Computed values

With TASK, we obtain for K4Pt2Te3Se (Cm) (+0.8% biaxial strain in the (100) plane) (remark: doubtful) a direction-averaged hole mass m_h (harmonic mean) of 1.553 m_0.